Computed values

- interstitial O in amorphous In-Ga-Zn-O with an In:Ga:Zn atomic ratio of 5:1:6, at a site where it rests at charge 0 as a peroxide ion, with O bonded to Ga at 1.88 Å, In at 2.37 Å, and O bonded to Zn at 2.01 Å, Zn at 2.12 Å, In at 2.36 Å: HSE06 (relaxed in HSE06) (remark: a learned potential made the glass; not checked against measurements, and a related check on crystals missed; one site in one model; includes a lasting rearrangement of the glass) transition level below conduction band (0/-1) 1.07 eV, transition level below conduction band (-1/-2) 0.82 eV, transition level above valence band (0/-2) 1.27 eV, transition level above valence band (0/-1) 1.14 eV, transition level above valence band (-1/-2) 1.39 eV